First-principles data

r²SCAN + Landauer transport predicts that Σ5 (210)[001] symmetric tilt grain boundary of Cu3Au-type Al3Sc with substitutional Ag on Al sites (0.89 solute atoms per nm²) (remark: this method missed its lab check on pure metals' clean boundaries; may not be converged) has a solute-induced increase in specific grain boundary resistance of 0.32 fΩ m², a RA product of 1.86 fΩ m², an average reflection probability R of 51.7 % and a Landauer–Büttiker conductance per unit area of 0.2783 ×10¹⁵ S/m².
r²SCAN predicts that In2O3 (Ia-3) with Mo on 6.25% of the In sites (1.9×10²¹ cm⁻³) (periodic array of neutral dopants, site beside 6 O, at the undoped r2SCAN lattice, site symmetry -3, no spin-orbit coupling) (remark: not checked against measurements; another form is close in energy, and other methods may prefer it; dopant states pin the Fermi level, so the carrier count is an estimate) has a ΔE_V on doping (host-core aligned) of -0.066 eV, a valence-band-edge spectral weight after doping of 85 %, a Mo character at the top of the valence band of 0.5 %, a VB edge exchange splitting (minority spin minus majority spin) of 0.029 eV, a ΔE_CBM (doped minus undoped, host cores aligned) of 0.133 eV and a remaining spectral weight at the bottom of the conduction band of 88 %.
r²SCAN predicts that K on Ti's site in rutile TiO2 (space group P42/mnm) has a Bader charge of the K atom in charge state +1 of 0.81 e, a Bader charge of the K atom in charge state -1 of 0.81 e and a Bader charge of the K atom in charge state -3 of 0.80 e.
GGA-PBEsol predicts that Ag in the Mo Σ17 (530)[001] symmetric tilt GB (bcc) (one solute atom per 0.87 nm²) (remark: only its sign in r2SCAN was checked against measurements) has a Rice-Wang change in work of separation per solute atom, solute left in its as-cleaved position (negative if embrittling) of -0.64 eV.
RPBE-D3//r²SCAN+rVV10 gives AlMe2Cl adsorbed on fluorinated rutile GeO2(110), with 5.6 terminal F and 5.6 bridging F per nm² (coverage 0.93 per nm², intact) (remark: not checked against measurements; the gap nearly closes, so it's sensitive to the cell and method; depends on the slab's thickness; counts from the monomer, though the vapour can be largely dimers; at best metastable, as a reacted form is lower in r2SCAN+rVV10) an adsorption energy, negative when adsorption is favourable of -0.80 eV.
harmonic transition-state theory on RPBE//rev-vdW-DF2 predicts that splitting of SiH3N(CH3)2* into co-products N(CH3)2* and SiH3* on the (110) face of tungsten (remark: it probably has a faster way to split) has a 200 °C forward rate constant, log10(k/s⁻¹) of 9.3, a 300 °C forward rate constant, log10(k/s⁻¹) of 10.1, a 400 °C forward rate constant, log10(k/s⁻¹) of 10.6, a log10 of the reverse rate coefficient in s⁻¹ per surface site at 300 °C, for unit coverages of the reacting species of 7.5 and a common logarithm of the reaction probability per molecule striking the surface from the gas at 300 °C of 0.0.
HSE06-D3(BJ)//r²SCAN+rVV10 gives the reaction O-H* + O-ZnEt* → (O)2Zn* + C2H6 (later ligand exchange; following O-H* + ZnEt2 → O-ZnEt* + C2H6; the grafted Zn is bonded to two O of the surface) on amorphous InGaZnO4 with 6.9×10¹⁴ OH/cm² (1.16 nm² cell) (remark: not checked against measurements; one patch of a glass that a learned potential made) a reaction energy to separated products at the most favorable site found of 1.21 eV.
r²SCAN gives a free-standing 2.99 nm thick (0001) film of hexagonal Ru (space group P6_3/mmc, #194) (14 atomic layers, with 7.9 N atoms/nm² adsorbed in an ordered layer on the top face, 300 K, current along [11-20]) (remark: not checked against measurements) a G_ball/W (ΔE_F = -0.2 eV) of 46.1 G₀/nm, a G_ball/W (ΔE_F = -0.1 eV) of 48.1 G₀/nm, a G_ball/W (ΔE_F = +0.1 eV) of 49.5 G₀/nm and a G_ball/W (ΔE_F = +0.2 eV) of 51.3 G₀/nm.
PBEsol ΔSCF on r²SCAN+rVV10 geometries predicts that a C atom (in C2H5; bonded to 2 H and C, and to Rh of the surface) of the adsorbed product of the step ZnEt2 → ZnEt* + Et* on Rh(111) (clean surface) (coverage 1.01 per nm²) (remark: its lab check passed, but had no case like this; the product may have lower forms) has a binding energy of the C 1s photoemission line (zero at the Fermi level, calibrated using one measured line) of 283.05 eV.
transition-state theory on r²SCAN+rVV10 predicts that the reaction Ge2H6 → GeH3* + GeH3* (opening one of the surface's Si-O bonds) on dried non-crystalline SiO2 featuring exposed, strained Si sites and free OH groups at an areal density of 1.4 nm⁻² (1.45 nm² cell, gas at 10 Pa) (remark: this method missed its lab check on sticking probabilities; one patch of a glass that a learned potential made; the product can fall back, so it assumes a further step that takes 1 s; the slab has a lower form; with estimated vibrations) has a lg(r_net / s⁻¹) per site, competing pathways excluded, T = 150 °C of -11.0, a lg(r_net / s⁻¹) per site, competing pathways excluded, T = 250 °C of -9.1, a lg(r_net / s⁻¹) per site, competing pathways excluded, T = 350 °C of -9.1 and a lg(r_net / s⁻¹) per site, competing pathways excluded, T = 450 °C of -9.6.
r²SCAN+rVV10 gives Si(OEt)4 adsorbed on Si(100)-(2×1), with one NH2 and one H on each dimer, and every NH2 on the same side of the row (coverage 0.85 per nm², intact) a surface deformation energy of 0.03 eV, an adsorbate deformation energy of 0.05 eV, an interaction term of the adsorption energy, with adsorbate and surface in their deformed geometries of -0.80 eV and a ΔE_c,nl on adsorption (nonlocal dispersion term) of -0.45 eV.
transition-state theory on rev-vdW-DF2//r²SCAN+rVV10 gives bis(ethylcyclopentadienyl)ruthenium adsorbed on a full inhibitor layer of aniline (bound by aniline + OH* → C6H6N* + H2O; 3.9 per nm²), less one molecule per cell, on amorphous Ta2O5 with 4.7 OH per 100 Å² of surface (1.27 nm² cell, gas at 10 Pa) (remark: not checked against measurements; crowded by its periodic images; one patch of a glass that a learned potential made; the slab has a lower form; with estimated vibrations) a base-10 logarithm of the equilibrium fractional coverage of the intact adsorbate at 250 °C, without reactions of -8.9.